Computed values

crystal; space group; functional; DOS within ~0.2 eV of E_F [states/eV per atom]; Hill shear modulus [GPa]; aggregate Young's modulus Y (VRH) [GPa]; elastic stiffness constant C11 [GPa]; elastic stiffness constant C12 [GPa]; elastic stiffness constant C44 [GPa]
ZrPd3B; Pm-3m; GAM; 0.999; 44.31; 122.1; 288.6; 105.5; 25.97